Calculated properties

formula; symmetry; case; functional; result
delafossite LaCuO2; R-3m, rhombohedral; +3% uniaxial strain parallel to [11-20]; MACE-MPA-0 (machine-learned potential); "energy relative to the unstrained cell 5.763 meV/atom; uniaxial stress, positive in tension 3.330 GPa"
monoclinic Cu2Sc2STe3; C2, monoclinic; +1.5% biaxial (100) strain at constant perpendicular cell length; r²SCAN; "energy relative to the unstrained cell 3.860 meV/atom; mean in-plane stress, positive in tension 1.685 GPa"
monoclinic Zr2Te3SeCl4; Cm, monoclinic; under +4.5% shear between [100] and [010]; PET-MAD-S 1.6 (machine-learned potential); "energy relative to the unstrained cell 4.881 meV/atom; shear stress 1.113 GPa"
KNa2LaI6; R3; +1.5% biaxial strain in the (0001) plane, other dimensions held; r²SCAN; "energy relative to the unstrained cell 1.679 meV/atom; mean in-plane stress, positive in tension 0.398 GPa"
Al2NP; Pmc21; -4.5% uniaxial strain along [010], other dimensions held; WC; "energy relative to the unstrained cell 19.56 meV/atom; uniaxial stress, positive in tension -9.457 GPa"
rock-salt lead telluride; Fm-3m, cubic; +1.5% uniaxial strain parallel to [110]; GFN1-xTB (tight binding); "energy relative to the unstrained cell 1.129 meV/atom; uniaxial stress, positive in tension 0.796 GPa"
triclinic In2Ga4NP4As; P1, triclinic; biaxially strained by -0.5% in the (100) plane; r2SCAN+rVV10; "energy relative to the unstrained cell 0.508 meV/atom; mean in-plane stress, positive in tension -0.806 GPa"
orthorhombic Sc2InN3; Immm, orthorhombic; biaxially strained by +1.6% in the (010) plane; PET-MAD-S 1.6 (machine-learned potential); "energy relative to the unstrained cell 6.699 meV/atom; mean in-plane stress, positive in tension 5.451 GPa"
Sc2GaP; Cmcm; +1% biaxial strain in the (001) plane, other dimensions held; MACE-MPA-0 (machine-learned potential); "energy relative to the unstrained cell 2.356 meV/atom; mean in-plane stress, positive in tension 1.878 GPa"
Al2TeSe4; I4/m; -1% uniaxial strain along [110]; r²SCAN; "energy relative to the unstrained cell 0.294 meV/atom; uniaxial stress, positive in tension -0.355 GPa"
monoclinic Ge5SSeTe3; Cm, monoclinic; +2% biaxial (001) strain at constant perpendicular cell length; DFT-LDA; "energy relative to the unstrained cell 6.163 meV/atom; mean in-plane stress, positive in tension 1.964 GPa"
Mg3MoP4; Pmn21; +1% uniaxial strain along [100], other dimensions held; PET-OMAD-S (machine-learned potential); "energy relative to the unstrained cell 0.519 meV/atom; uniaxial stress, positive in tension 0.704 GPa"
trigonal Cs4Sn3PbSb4; P3m1, trigonal; biaxially strained by -2.4% in the (10-10) plane; SevenNet-0 (machine-learned potential); "energy relative to the unstrained cell 2.536 meV/atom; mean in-plane stress, positive in tension -0.331 GPa"
AlAsO4; I-4; +3% biaxial strain in the (001) plane, other dimensions held; CHGNet 0.3.0 (machine-learned potential); "energy relative to the unstrained cell 4.258 meV/atom; mean in-plane stress, positive in tension 1.126 GPa"
orthorhombic CaZr2TeO8; Cmmm, orthorhombic; biaxially strained by -3% in the (001) plane; r2SCAN+rVV10; "energy relative to the unstrained cell 24.34 meV/atom; mean in-plane stress, positive in tension -10.48 GPa"
hexagonal titanium; P6/mmm, hexagonal; -1.2% uniaxial strain parallel to [1-100]; PET-MAD-S 1.6 (machine-learned potential); "energy relative to the unstrained cell 1.064 meV/atom; uniaxial stress, positive in tension -1.688 GPa"